First-principles data

| Compound | Symmetry | Theory | Strongest infrared line [cm-1] | Strongest infrared line's intensity [km/mol] | Total infrared intensity [km/mol] | Highest polar longitudinal frequency [cm-1] |
|---|---|---|---|---|---|---|
| post-aragonite strontium carbonate | Pmmn | r2SCAN | 1409 | 1448 | 3381 | 1557 |
| Fe6GdO34P8Rb7 | P-1 | r²SCAN+U and HSE06 | 1033 | 5630 | 43368 | 1172 |
| dibarium ferrite (Ba2Fe2O5) | Imma | r²SCAN+U and HSE06 | 216 | 1655 | 8290 | 810 |
| Lu2O6W | P2/c | r2SCAN | 394 | 1433 | 9220 | 862 |
| CaMg2Sb2 | P-3m1 | r²SCAN+rVV10 and r²SCAN | 228 | 782 | 1617 | 265 |
| BiLaO4 | I41/a | r2SCAN | 567 | 1513 | 4660 | 656 |
| danburite (B2CaO8Si2) | - | r2SCAN | 933 | 2302 | 11325 | 1214 |
| GaGe2NaO6 clinopyroxene | - | r2SCAN | 705 | 1003 | 5962 | 951 |
| thallium(I) orthovanadate (Tl3VO4) | Imm2 | r2SCAN | 726 | 2340 | 7458 | 845 |
| AgAlCd2Te4 | I-42m | r²SCAN+rVV10 and r²SCAN | 304 | 537 | 1311 | 316 |
| HfO6ScTa | P42nm | r2SCAN | 277 | 3819 | 13086 | 812 |
| Ba3Mo2O2(PO4)4 | P-1 | r²SCAN+U and HSE06 | 1077 | 2623 | 23379 | 1173 |
| Mg14MnVO16 | P4/mmm | r²SCAN+U and HSE06 | 390 | 9513 | 19231 | 707 |
| Ag2AsCuO4 | P1 | r2SCAN | 824 | 497 | 3304 | 855 |
| calcium metagermanate wollastonite | - | r2SCAN | 771 | 431 | 2897 | 957 |
| Rb3AuPb4 | Pmmn | r2SCAN | 71 | 65.3 | 246 | 127 |
| Se9V2 | C2/c | r²SCAN+rVV10 and PBEsol+U | 87 | 145 | 588 | 345 |
| AgBF6Pd | P1 | r2SCAN | 1046 | 935 | 3130 | 1174 |
| RbAlF4 | P4/mbm | r2SCAN | 334 | 599 | 1702 | 777 |
| Sc2O3 | R-3c | r2SCAN | 314 | 2430 | 5867 | 729 |
| BiSbF8 | P21/m | r²SCAN+rVV10 and r²SCAN | 193 | 584 | 2710 | 710 |
| MgScVS4 | Imma | r²SCAN and PBEsol+U | 240 | 1027 | 4200 | 410 |
| Cu2S2SeZr | C2/m | r2SCAN | 274 | 370 | 1454 | 373 |
| MgMnN2 | R-3m | r²SCAN and HSE06 | 455 | 4785 | 5981 | 717 |